Calculated properties

compound & case & method & remark & result \\
\hline
protonolysis reaction AlH(CH$_{3}$)$_{2}$(g) + CH$_{3}$CH$_{2}$OH(g) → Al(CH$_{3}$CH$_{2}$O)(CH$_{3}$)$_{2}$(g) + H$_{2}$(g) & - & PBE0-D3(BJ)//ωB97X-D3(BJ) & - & enthalpy of reaction at 298 K -126.3 kJ mol⁻¹ \\
gas-phase reaction CH2CCHNH2 → CH2CCH + NH2 & - & CCSD(T)//PBE0-D3(BJ) & not checked against measurements & reaction enthalpy at 298 K 318.2 kJ mol⁻¹ \\
the gas-phase reaction MoH2Cp2 + Si(NH2)4 → MoH2(NH2)Cp + Si(NH2)3(cyclo[CHCHCHCHCH]) & second reactant: a molecular model of an amino group; surface modeled: silicon nitride & ωB97M-V//ωB97X-D3(BJ) & not checked against measurements & enthalpy of reaction at 298 K 263.4 kJ mol⁻¹; free enthalpy of reaction Δ$_{r}$G at 100 °C and 1 bar 237.1 kJ mol⁻¹; free enthalpy of reaction Δ$_{r}$G at 200 °C and 1 bar 230.3 kJ mol⁻¹; free enthalpy of reaction Δ$_{r}$G at 300 °C and 1 bar 223.3 kJ mol⁻¹; free enthalpy of reaction Δ$_{r}$G at 400 °C and 1 bar 216.4 kJ mol⁻¹ \\
the gas-phase ligand exchange Mo(CH3)2F4 + Al(CH3)3 → Mo(CH3)3F3 + Al(CH3)2F & - & r2SCAN-D4//ωB97X-D3(BJ) & not checked against measurements & enthalpy of reaction at 298 K -53.1 kJ mol⁻¹ \\
gas-phase reaction Hf(N(CH3)2)4 + C6H5OH → Hf(OC6H5)(N(CH3)2)3 + HN(CH3)2 & second reactant: a molecular model of a phenolic hydroxyl; surface modeled: an oxidised carbon mask, or a resist & PBE0-D3(BJ)//ωB97X-D3(BJ) & not checked against measurements & enthalpy of reaction at 298 K -77.1 kJ mol⁻¹ \\
gas-phase abstraction Cu(hfac)(vtms) + H → Cu(Si(CH2)(CH3)2(CHCH2))(hfac) + H2 & hfac: hexafluoroacetylacetonate, vtms: vinyltrimethylsilane, SiC5H12 & PW6B95-D3(BJ)//ωB97X-D3(BJ) & the same calculation in ωB97M-V missed its lab check on transition metals' reaction enthalpies & enthalpy of reaction at 298 K -15.0 kJ mol⁻¹ \\
protolytic ligand exchange Ti(N(CH$_{3}$)$_{2}$)4 + HI → Ti(N(CH$_{3}$)$_{2}$)3I + HN(CH$_{3}$)$_{2}$ in the gas phase & - & ωB97M-V//ωB97X-D3(BJ) & this method missed its lab check on transition metals' reaction enthalpies & enthalpy of reaction at 298 K -101.8 kJ mol⁻¹; free enthalpy of reaction Δ$_{r}$G at 100 °C and 1 bar -107.4 kJ mol⁻¹; free enthalpy of reaction Δ$_{r}$G at 200 °C and 1 bar -109.4 kJ mol⁻¹; free enthalpy of reaction Δ$_{r}$G at 300 °C and 1 bar -111.3 kJ mol⁻¹; free enthalpy of reaction Δ$_{r}$G at 400 °C and 1 bar -113.1 kJ mol⁻¹ \\
gas-phase oxidative addition Ir(MeCp) + GeH4 → IrH(GeH3)(MeCp) & - & PW6B95-D3(BJ)//ωB97X-D3(BJ) & the same calculation in ωB97M-V missed its lab check on transition metals' reaction enthalpies; strong spin-orbit coupling is left out & enthalpy of reaction at 298 K -303.1 kJ mol⁻¹ \\
protonolysis reaction Sn(CH$_{3}$O)(CH$_{3}$)$_{3}$(g) + CH$_{3}$OH(g) → Sn(CH$_{3}$O)$_{2}$(CH$_{3}$)$_{2}$(g) + CH$_{4}$(g) & - & PBE0-D3(BJ)//ωB97X-D3(BJ) & - & enthalpy of reaction at 298 K -50.8 kJ mol⁻¹ \\
protonolysis reaction RhF$_{6}$(g) + HCl(g) → RhClF$_{5}$(g) + HF(g) & - & CCSD(T)//ωB97X-D3(BJ) & the same calculation in ωB97M-V missed its lab check on transition metals' reaction enthalpies & enthalpy of reaction at 298 K -44.1 kJ mol⁻¹ \\
gas-phase protolysis Ti(CH3)(NH2)Cp2 + NH3 → Ti(NH2)2Cp2 + CH4 & - & PW6B95-D3(BJ)//ωB97X-D3(BJ) & the same calculation in ωB97M-V missed its lab check on transition metals' reaction enthalpies & enthalpy of reaction at 298 K -58.4 kJ mol⁻¹ \\
gas-phase abstraction Cu(hfac)(cod) + OH → Cu(cyclo[CH2CH2CHCHCH2CHCHCH])(hfac) + H2O & cod: 1,5-cyclooctadiene, hfac: hexafluoroacetylacetonate & PW6B95-D3(BJ)//ωB97X-D3(BJ) & the same calculation in ωB97M-V missed its lab check on transition metals' reaction enthalpies & enthalpy of reaction at 298 K -136.8 kJ mol⁻¹ \\
protonolysis reaction TaI$_{5}$(g) + PH$_{3}$(g) → Ta(PH$_{2}$)I$_{4}$(g) + HI(g) & - & CCSD(T)//ωB97X-D3(BJ) & the same calculation in ωB97M-V missed its lab check on transition metals' reaction enthalpies & enthalpy of reaction at 298 K 65.4 kJ mol⁻¹ \\
gas-phase protolysis TaH3Cp2 + CH3SH → TaH2(CH3S)Cp2 + H2 & - & PBE0-D3(BJ)//ωB97X-D3(BJ) & the same calculation in ωB97M-V missed its lab check on transition metals' reaction enthalpies & enthalpy of reaction at 298 K -48.9 kJ mol⁻¹ \\
gas-phase protolysis Pt(CH3)2(cod) + CH3SH → Pt(CH3S)(CH3)(cod) + CH4 & cod: 1,5-cyclooctadiene & ωB97M-V//ωB97X-D3(BJ) & this method missed its lab check on transition metals' reaction enthalpies & enthalpy of reaction at 298 K -101.4 kJ mol⁻¹; free enthalpy of reaction Δ$_{r}$G at 100 °C and 1 bar -88.0 kJ mol⁻¹; free enthalpy of reaction Δ$_{r}$G at 200 °C and 1 bar -84.0 kJ mol⁻¹; free enthalpy of reaction Δ$_{r}$G at 300 °C and 1 bar -79.9 kJ mol⁻¹; free enthalpy of reaction Δ$_{r}$G at 400 °C and 1 bar -75.7 kJ mol⁻¹ \\
the gas-phase protolysis Rh(OH)2Cl + H2O → Rh(OH)3 + HCl & - & ωB97M-V//ωB97X-D3(BJ) & this method missed its lab check on transition metals' reaction enthalpies & enthalpy of reaction at 298 K 70.8 kJ mol⁻¹; free enthalpy of reaction Δ$_{r}$G at 100 °C and 1 bar 79.1 kJ mol⁻¹; free enthalpy of reaction Δ$_{r}$G at 200 °C and 1 bar 81.1 kJ mol⁻¹; free enthalpy of reaction Δ$_{r}$G at 300 °C and 1 bar 82.9 kJ mol⁻¹; free enthalpy of reaction Δ$_{r}$G at 400 °C and 1 bar 84.5 kJ mol⁻¹ \\
protonolysis reaction ScBrF$_{2}$(g) + HF(g) → ScF$_{3}$(g) + HBr(g) & - & PBE0-D3(BJ)//ωB97X-D3(BJ) & the same calculation in ωB97M-V missed its lab check on transition metals' reaction enthalpies & enthalpy of reaction at 298 K -10.2 kJ mol⁻¹ \\
homogeneous gas-phase step Ir(Me-amd)(CO)$_{2}$ + H ⟶ Ir(CH$_{3}$NC(CH$_{3}$)NCH$_{2}$)(CO)$_{2}$ + H$_{2}$, with Me-amd = N,N'-dimethylacetamidinate & Me-amd: N,N'-dimethylacetamidinate & ωB97M-V//ωB97X-D3(BJ) & this method missed its lab check on transition metals' reaction enthalpies & enthalpy of reaction at 298 K -66.0 kJ mol⁻¹; free enthalpy of reaction Δ$_{r}$G at 100 °C and 1 bar -67.3 kJ mol⁻¹; free enthalpy of reaction Δ$_{r}$G at 200 °C and 1 bar -68.6 kJ mol⁻¹; free enthalpy of reaction Δ$_{r}$G at 300 °C and 1 bar -70.1 kJ mol⁻¹; free enthalpy of reaction Δ$_{r}$G at 400 °C and 1 bar -71.8 kJ mol⁻¹ \\
Ta(CH$_{3}$)$_{3}$Cl$_{2}$ + GeH$_{3}$ → Ta(CH$_{3}$)$_{3}$Cl + GeH$_{3}$Cl (abstraction, gas phase) & - & PW6B95-D3(BJ)//ωB97X-D3(BJ) & the same calculation in ωB97M-V missed its lab check on transition metals' reaction enthalpies; strong spin-orbit coupling is left out & enthalpy of reaction at 298 K 15.9 kJ mol⁻¹ \\
gas-phase ligand-exchange reaction NbH$_{2}$F$_{3}$ + SiH$_{4}$ → NbH$_{3}$F$_{2}$ + SiH$_{3}$F & - & PBE0-D3(BJ)//ωB97X-D3(BJ) & not checked against measurements & enthalpy of reaction at 298 K 4.6 kJ mol⁻¹ \\
gas-phase ligand-exchange reaction GaH$_{2}$(CH$_{3}$) + AlH$_{3}$ → GaH$_{3}$ + AlH$_{2}$(CH$_{3}$) & - & r2SCAN-D4//ωB97X-D3(BJ) & not checked against measurements & enthalpy of reaction at 298 K -13.4 kJ mol⁻¹ \\
the gas-phase protolysis RuH2Cl2 + H2 → RuH3Cl + HCl & - & CCSD(T)//ωB97X-D3(BJ) & the same calculation in ωB97M-V missed its lab check on transition metals' reaction enthalpies; a species has a lower, rearranged form; a species is a high-lying singlet, not what would really form & enthalpy of reaction at 298 K 104.5 kJ mol⁻¹ \\
the gas-phase protolysis SiBr4 + CH3C(O)OH → SiBr3OC(CH3)(O) + HBr & - & PBE0-D3(BJ)//ωB97X-D3(BJ) & - & enthalpy of reaction at 298 K 3.1 kJ mol⁻¹ \\
the gas-phase oxidative addition CoCp(CO) + GeH4 → CoH(GeH3)Cp(CO) & - & PBE0-D3(BJ)//ωB97X-D3(BJ) & the same calculation in ωB97M-V missed its lab check on transition metals' reaction enthalpies & enthalpy of reaction at 298 K -66.1 kJ mol⁻¹ \\